| formula | space group | theory | result |
|---|---|---|---|
| Zr₂MnRu₅B₂ | P4/mbm | r2SCAN | J_s 0.22 T; spin polarisation P(E_F) 23 % |
| LiPbMnO4 | Imma | r²SCAN+U | avg. Bader vol. (Li) 3.6 Å³; avg. Bader vol. (Pb) 13.9 Å³; avg. Bader vol. (Mn) 8.2 Å³; avg. Bader vol. (O) 15.4 Å³ |
| Sr2NiRh3Sb4 | P-4m2 | r2SCAN | imaginary dielectric function ε_2 (interband only) at 0.5 eV 57; imaginary dielectric function ε_2 (interband only) at 0.75 eV 39; imaginary dielectric function ε_2 (interband only) at 1 eV 31; imaginary dielectric function ε_2 (interband only) at 1.25 eV 22; imaginary dielectric function ε_2 (interband only) at 1.5 eV 12; imaginary dielectric function ε_2 (interband only) at 2 eV 9.1 |
| Ca₂Bi₂O₂Se₃ | C2/m | r2SCAN | avg. Bader vol. (Ca) 13.8 Å³; avg. Bader vol. (Bi) 23.0 Å³; avg. Bader vol. (O) 15.3 Å³; avg. Bader vol. (Se) 34.5 Å³ |
| Hf2Zr2N3 | C2/m | r2SCAN | N_5d(E_F) of Hf in states/(eV·Hf atom) 0.56; N_4d(E_F) of Zr in states/(eV·Zr atom) 0.43; N_2p(E_F) of N in states/(eV·N atom) 0.099 |
| MnFe₅ | Cm | r2SCAN | worst-axis resistivity scaling figure of merit ρ_0 × λ 12.7 ×10⁻¹⁶ Ω m²; transport spin polarization P_t 72 % |
| Sr₂Pd₂Sb₃ | Cmcm | r²SCAN+rVV10 | calculated E_g (with SOC) 0.00 eV |
| RhSbO₄ | Cmmm | r2SCAN | imaginary dielectric function ε_2 (interband only) at 3 eV 2.2; imaginary dielectric function ε_2 (interband only) at 5 eV 7.1 |
| V₂NiAu | P4/mmm | r2SCAN | elastic stiffness constant C11 184 GPa; elastic stiffness constant C12 157 GPa; elastic stiffness constant C13 129 GPa; elastic stiffness constant C33 282 GPa; elastic stiffness constant C44 123 GPa; elastic stiffness constant C66 147 GPa |
| PdZnInGa | I4mm | r2SCAN | N_4d(E_F) of Pd in states/(eV·Pd atom) 0.21; N_3d(E_F) of Zn in states/(eV·Zn atom) 0.011; N_5s(E_F) of In in states/(eV·In atom) 0.074; N_5p(E_F) of In in states/(eV·In atom) 0.38; N_4s(E_F) of Ga in states/(eV·Ga atom) 0.094; N_4p(E_F) of Ga in states/(eV·Ga atom) 0.45 |
| CoPt | P4/nmm | r2SCAN | Fermi-level DOS including spin-orbit effects 0.91 per eV per atom; E_coh (SOC) 4.95 eV/atom |
| LiLaS₂ | P2₁/c | HSE06 | calculated direct band gap 3.27 eV; calculated E_g (with SOC) 2.80 eV |
| K8BaSe6 | I-42m | r²SCAN+rVV10 | D(E_F) 0.24 per eV per atom |
| Rb2ReH9 | P-62m | r2SCAN | formation energy per atom -0.3 eV/atom |
| MnF5 | Pnma | r²SCAN+U+rVV10 | m_h* along a 2.7 m₀; m_h* along b 2.9 m₀; hole effective mass along c 36 m₀ |
| K₂Na₂HgP₂ | R3̄m | r²SCAN+rVV10 | d_NN(Hg–P) 2.38 Å; d_NN(Na–P) 3.08 Å; d_NN(K–P) 3.21 Å |
| LiTaSiO₅ | C2/c | r2SCAN | avg. Bader vol. (Li) 3.4 Å³; avg. Bader vol. (Ta) 8.8 Å³; avg. Bader vol. (Si) 2.8 Å³; avg. Bader vol. (O) 16.1 Å³ |
| SrRuIn₄ | Pmma | r2SCAN | elastic stiffness constant C44 42.9 GPa; elastic stiffness constant C55 22.1 GPa; elastic stiffness constant C66 46.7 GPa |
| TiNb₅Rh₆ | Immm | r2SCAN | imaginary dielectric function ε_2 (interband only) at 3 eV 23; imaginary dielectric function ε_2 (interband only) at 5 eV 14 |
| La2FeSi | R3m | r²SCAN+rVV10 | 5d-projected electron count per La site in the occupied bands 2.2; centroid of the occupied La 5d PDOS (E_F = 0) -1.61 eV; 4f-projected electron count per La site in the occupied bands 0.1; centroid of the occupied La 4f PDOS (E_F = 0) -1.38 eV; 3d-projected electron count per Fe site in the occupied bands 6.7; centroid of the occupied Fe 3d PDOS (E_F = 0) -2.39 eV |
| YScRh2 | P4/mmm | r2SCAN | avg. Bader vol. (Y) 14.3 Å³; avg. Bader vol. (Sc) 10.3 Å³; avg. Bader vol. (Rh) 24.1 Å³ |
| Sr₂Ni | Pnma | r²SCAN+rVV10 | N_4d(E_F) of Sr in states/(eV·Sr atom) 0.49; N_3d(E_F) of Ni in states/(eV·Ni atom) 0.36 |
| Ca₇H₁₂At₂ | P6̄ | r²SCAN + spin-orbit coupling | SOC-induced valence-band spin splitting 84 meV; conduction-electron spin splitting 2 meV |
| Ra₂NpCmO₆ | C2/m | HSE06 | calculated direct band gap 3.15 eV |